Calculated properties

1. amorphous oxide with a metal composition of In:Ga:Zn = 1:1:2, O atom (bonded to 2 In and 1 Ga at 1.83 to 2.29 Å), pristine, quenched model 8: LAK on r²SCAN geometries (remark: such values missed their lab check; a learned potential made the glass) quadrupole coupling C_Q of ¹⁷O 4.48 MHz
2. amorphous Ga-Zn oxide (Ga:Zn = 5:1), O atom (bonded to 2 Ga and 1 Zn; 3.79 Å from the defect) at an O vacancy with one H 2.4 Å away (charge -1; as H on metal; the missing O was bonded to 3 Ga; the metals nearest to the vacant site are Ga at 1.5 Å, Ga at 1.7 Å, Ga at 2.1 Å, Ga at 3.1 Å and Zn at 3.4 Å): LAK on r²SCAN geometries (remark: such values missed their lab check; a learned potential made the glass; metals trap two of the electrons) quadrupole coupling C_Q of ¹⁷O 5.51 MHz
3. gaseous FeH2, name: iron dihydride: binary-encounter-Bethe (BEB) theory on G0W0 levels//ωB97X-D3(BJ) (remark: not checked against measurements) total electron-impact ionization cross section at 12 eV 0.399 Å², total electron-impact ionization cross section at 15 eV 1.22 Å², total electron-impact ionization cross section at 20 eV 2.43 Å², total electron-impact ionization cross section at 30 eV 3.81 Å², total electron-impact ionization cross section at 50 eV 4.72 Å², total electron-impact ionization cross section at 70 eV 4.87 Å²
4. Ga-Zn-O in the amorphous phase (Ga:Zn at. ratio 1:2), O atom (bonded to 3 Ga; 2.60 Å from the defect) at an O vacancy (charge 0; the missing O was bonded to 1 Ga and 2 Zn; nearest metals Ga at 1.5 Å, Zn at 1.5 Å, Zn at 2.1 Å, Ga at 3.2 Å and Zn at 3.4 Å): r²SCAN (remark: not checked against measurements; a learned potential made the glass; with the core hole its sign may differ) initial-state O 1s binding-energy shift (relative to its element's mean in the defect-free film) 0.67 eV, initial-state O 1s binding-energy shift (relative to the same atom without the defect) 0.00 eV
5. pristine Mo(110), band of the antisymmetric Si-C stretch of CH3 bonded to Mo and Si (one mode per cell) at the reacting site after the step SiMe3(NMe2) → SiMe3* + NMe2*, 1.1 nm² supercell: GGA-PBEsol (remark: the product may have lower forms) mean length of the stretching bonds 1.923 Å
6. H2O on PF3/Ir(111) at a precoverage of 2.9 PF3/nm², 1.03 nm² surface supercell: optB88-vdW//rev-vdW-DF2 (remark: the same calculation in rev-vdW-DF2 missed its lab check on clean surfaces) adsorption energy (negative if bound) -0.57 eV, change in adsorption energy from the clean surface (positive if weaker) -0.04 eV
7. α-AlF3(01-12) at its fivefold site, reaction Al(OiPr)* + 2 F* → Al vacancy + AlF2(OiPr)(g) at a top Al atom (originally bonded to 5 F), 1.92 nm² cell: r²SCAN+rVV10 (remark: not checked against measurements) desorption energy of the etch product 6.25 eV
8. the transition state of the gas-phase protolysis HfH2(CH3O)2 + H2 → HfH3(CH3O) + CH3OH, singlet path: ωB97X-D3(BJ) magnitude of the imaginary frequency 1116 cm-1, Hf-H distance (additional bond between the two reactants) 2.11 Å, Hf-H Mayer bond order (additional bond between the two reactants) 0.20, total Hirshfeld charge on the first reactant's atoms 0.03 e
9. reconstructed clean β-Si3N4(0001), one impact of a neutral 50 eV Ar atom, at normal incidence, lateral offsets 0.67 Å from N (0.5 Å down from the top) and 1.64 Å from Si (0.9 Å down from the top), surface at 0 K: PBEsol on r²SCAN geometries (remark: not checked against measurements; one trajectory, not a mean) lasting energy change (of the relaxed slab and whatever left it, at rest, over the untouched slab and the free projectile) 4.41 eV
10. Al(C2H5)2(acac) on Al/Ru-terminated RuAl(110), acac: acetylacetonate: detailed balance with unit sticking on optB88-vdW//rev-vdW-DF2 (remark: the same calculation in rev-vdW-DF2 missed its lab check on binding energies) log10 of the desorption rate constant in s⁻¹ (200 °C) -4.6, log10 of the desorption rate constant in s⁻¹ (300 °C) -0.1, log10 of the desorption rate constant in s⁻¹ (400 °C) 3.0
11. gas-phase dissociative ionization e⁻ + SeCl(OtBu) → SeCl + OtBu⁺ (rearranged) + 2 e⁻: r²SCAN-D4//ωB97X-D3(BJ) (remark: not checked against measurements) thermochemical threshold energy at 0 K 8.21 eV
12. O vacancy near the interface of HfO2/SiO2 on Si(001) (model 2), 1.6 Å into the amorphous SiO2 from interface 3, the second interface of SiO2 with HfO2, at a site bonded to 1 Hf + 2 Si, Fermi level at the VBM of Si, against O2 molecules: HSE (remark: one site in one model; the defect moves or rebonds away from this site; not converged with the cell's size; not checked against measurements) formation energy (charge +2) 6.24 eV
13. bare TiO2(110) in the rutile structure, ordered monolayer of the amine C4H11N (R-NH2 → RNH2*, R = butyl): r²SCAN+rVV10 on rev-vdW-DF2 geometries (remark: this kind of calculation missed its lab check; sensitive to the slab's thickness; at one density or more, not every molecule is bonded to the surface) packing density with the lowest energy per molecule (out of 2.61, 3.49 and 5.23) 2.61 molecules/nm²
14. reaction SiCl4* → SiCl3* + Cl* on Si-terminated PtSi(011) (axes b < a < c) precovered with 3.8 CH2CHCH2 per nm², 1.58 nm² surface supercell: harmonic transition-state theory on RPBE//rev-vdW-DF2 (remark: the barrier may be too high, as the path starts above the reactants' lowest state; the barrier may be too low, as DFT didn't follow the whole path; may be too fast, as any rise to the separated fragments isn't counted; the reactant is unbound in this method, so this means little) log10 of the forward rate constant in s⁻¹ (200 °C) 4.7, log10 of the forward rate constant in s⁻¹ (300 °C) 6.2, log10 of the forward rate constant in s⁻¹ (400 °C) 7.3
15. surface decomposition of CH3C(O)CHC(CH2)O* to CH3CCHC(CH2)O* + O* on the Al termination of NiAl(100): rev-vdW-DF2 C-O distance in the transition state (breaking bond) 2.21 Å, magnitude of the transition state's imaginary frequency (rigid slab) 209 cm-1, net Bader charge on the adsorbate in the transition state -3.43 e, zero-point correction to the forward barrier -0.05 eV
16. an extra W atom in amorphous HfAl2O5, charge +1, Fermi level at mid-gap, mean over cells' lowest sites: PBEsol on r²SCAN geometries (remark: not checked against measurements; a learned potential made the glass; the glass settled further in some cells) solution energy (against bulk W) 4.07 eV, solution energy (against a free W atom) -5.08 eV
17. a-In2O3, O atom (bonded to 3 In at 2.12 to 2.16 Å), pristine, quenched model 6: LAK on r²SCAN geometries (remark: such values missed their lab check; a learned potential made the glass) quadrupole coupling C_Q of ¹⁷O 3.78 MHz
18. Rh(CH2CHCH2)3(ads) on Rh(100): rev-vdW-DF2 (remark: a bond is so stretched that an adsorbate may be little more than its pieces) zero-point energy change on adsorption -0.19 eV, net Bader charge on the adsorbate -0.35 e, work function change on adsorption (one adsorbate per 1.82 nm²) -0.84 eV, highest harmonic wavenumber of the adsorbate 3097 cm-1
19. monoclinic gallium sesquioxide, Zr at the Ga position paired with interstitial H, charge state 0, at the Ga site coordinated by 6 O at 1.94–2.07 Å: r²SCAN (remark: such values missed their lab check) initial-state O 1s binding-energy shift from the perfect crystal (mean over 2 atoms 3.5 Å from the defect's centre) -0.02 eV, initial-state O 1s binding-energy shift from the perfect crystal (mean over 2 atoms 5.4 Å from the defect's centre) 0.14 eV
20. non-crystalline HfO2 layer over a non-crystalline InGaZn4O7 underlayer, O vacancy with added N (charge -1; 0.9 Å into the amorphous InGaZn4O7 from the interface; nearest its centre are N at 0.0 Å, Ga at 1.9 Å and Zn at 2.0 Å) in a stack: PBEsol on HSE06 geometries (remark: atoms' shifts narrowly missed their lab check; one small model of the interface) initial-state O 1s binding-energy shift caused by the defect (one atom 3.5 Å from the defect's centre, the higher in value of 2 sorts there) -0.06 eV
21. Si(100)-2×1 saturated with one NH2 and one H per dimer (NH2 groups aligned on one side of the row), band of the bend of NH bonded to Hf and Si (mixed with the N-C stretch of CH3 bonded to N; 2 modes per cell) at the reacting site after the step N-H* + Hf(NEtMe)4 → N-Hf(NEtMe)3* + HNEtMe, 1.2 nm² supercell: rev-vdW-DF2 (remark: the product may have lower forms) harmonic wavenumber (intensity-weighted mean) 971 cm-1
22. Ga-Zn-O in the amorphous phase (Ga:Zn at. ratio 1:1), O atom (bonded to 1 Ga and 2 Zn; 3.13 Å from the defect) at interstitial H (charge -1; as H on metal; nearest metals Ga at 1.6 Å, Zn at 2.2 Å, Ga at 2.5 Å, Zn at 2.9 Å and Zn at 3.0 Å): LAK on r²SCAN geometries (remark: such values missed their lab check; a learned potential made the glass; usually not the lowest form at this charge) quadrupole coupling C_Q of ¹⁷O 4.38 MHz
23. MgO:Be (rock salt, 8 Be_Mg in 16 f.u.), single quasirandom configuration, fully relaxed at zero pressure: r²SCAN+rVV10 (remark: not checked against measurements; the rock-salt cell is probably only metastable; the rock-salt cell is far from its ideal form) energy relative to 0.5 rock-salt MgO + 0.5 wurtzite BeO 374.8 meV per formula unit
24. SiO2 on the polar planes of GaN, Ga atom (bonded to 1 O at 1.89 Å and 3 N at 1.89 to 1.95 Å; bonded to the added O; 1.5 Å into the GaN from the interface at the N face (000-1) of GaN) at an N dangling bond (backed by three Ga) with O in place of the N (charge 0; 1.1 Å into the GaN from the interface at the N face (000-1) of GaN) in a stack: HSE06 ΔSCF (remark: atoms' shifts narrowly missed their lab check; one small model of the interface) core-level Ga 2p binding-energy shift (relative to the mean line inside the GaN without the defect) 0.20 eV
25. 2H-aluminium nitride, Tc at the Al position, charge +2, spin 1, about C3v symmetry, nucleus: Tc with 4 N at 1.89 to 1.94 Å, part of the defect and with the most spin: DD-PBE0 on HSE06 geometries (remark: transition-metal guests' couplings missed their lab check; the orbital term is left out, and may be large) isotropic ⁹⁹Tc hyperfine coupling a -280 MHz, axial ⁹⁹Tc hyperfine coupling b (A∥ = a + 2b) 25.6 MHz
26. formation of Si(OOH)(OSiH3)3 and SiH3(OH) from H2O2 and Si(OSiH3)4 in aqueous solution, in pure water, 1 M undissociated molecules, continuum solvation only: LC-ωPBE-D3(BJ)/SMD//B3LYP-D4 (remark: checked against only a few measurements) Gibbs energy of reaction at 25 °C 38.4 kJ/mol
27. tantalum disilicide (space group P6222, No. 180), bound B–vacancy pair, with the vacancy on the Si site,, B neighbouring 7 Si and 5 Ta, vacancy creation included, B dissolved from rhombohedral α-B, Si removed to its elemental phase: r²SCAN+rVV10 on rescaled r²SCAN geometries (remark: not checked against measurements) solution energy (without zero-point energy) 1.44 eV
28. wurtzite Al0.67Sc0.33N(0001) film sandwiched between two Pt(111) electrodes under short-circuit boundary conditions, 8 cation planes thick, ordered alloy with zigzag chains of the rarer cation, fcc Pt strained to fit the film, abrupt single-domain model, with Ga in place of all the outermost cations at its top interface, polarized toward the top interface: r²SCAN+rVV10 (remark: not checked against measurements) out-of-plane electric field in the film (negative if it opposes the polarization) 2.8 MV/cm
29. amorphous Ga-Zn oxide (Ga:Zn = 2:1), Ga atom (bonded to 4 O at 1.83 to 1.93 Å), defect-free, quenched sample 7: r²SCAN with semicore states (remark: such values missed their lab check; a learned potential made the glass; the sign means little, as η is near 1) quadrupole coupling C_Q of ⁷¹Ga 20.8 MHz
30. amorphous oxide with a metal composition of In:Ga:Zn = 2:1:3, Ga atom (bonded to 4 O; 2.96 Å from the defect) at interstitial H (charge -1; as H on metal; nearest metals Zn at 1.6 Å, Zn at 1.7 Å, Zn at 2.8 Å, Zn at 2.8 Å and Ga at 3.0 Å): HSE06 on r²SCAN geometries (remark: such values missed their lab check; a learned potential made the glass; usually not the lowest form at this charge) quadrupole coupling C_Q of ⁷¹Ga 19.3 MHz
31. Si-Si oxidation in SiHF2-SiH3 (Si cluster model) by aqueous H2O2 + HCl, 3 additional explicit water molecules, 1 M preassociated etchant, stepwise oxidation: LC-ωPBE-D3(BJ)/SMD//B3LYP-D4 (remark: this method missed its lab check) Gibbs energy barrier at 25 °C (largest rise from the reactants or any minimum reached first) 93.0 kJ/mol, log10 of the Eyring rate per bond in s⁻¹ (25 °C, 1 mol/L of preassociated etchant) -3.5
32. gaseous Y(OMe)3, name: trimethoxoyttrium: binary-encounter-Bethe (BEB) theory on G0W0 levels//ωB97X-D3(BJ) (remark: not checked against measurements) total electron-impact ionization cross section at 70 eV 19.9 Å², total electron-impact ionization cross section at 100 eV 19.7 Å², total electron-impact ionization cross section at 200 eV 16.0 Å², total electron-impact ionization cross section at 500 eV 9.60 Å², total electron-impact ionization cross section at 1000 eV 5.86 Å²